Simulation summary

crystal, space group, system, theory, result, lab value
TaVWN3, Amm2, -1.2% uniaxial deformation along [001], PET-OMat-S (machine-learned potential), strain energy per atom 2.537 meV atom⁻¹; uniaxial tensile stress (negative in compression) -6.860 GPa, -
rutile NiF2, P42/mnm, -, PBE+U, calculated Eg 5.28 eV, band gap = 9.0 eV
gamma-indium(II) selenide, R3m, -, r²SCAN+D3(BJ)-ATM, Hill-averaged shear modulus GH 14.50 GPa; E_Hill 36.60 GPa; single-crystal elastic constant C11 70.19 GPa; single-crystal elastic constant C12 22.61 GPa; single-crystal elastic constant C13 10.90 GPa, -
Cd2STe, P3m1, -, PET-OMAD-S (machine-learned potential), mean atomic volume 29.3 Å^3/atom, -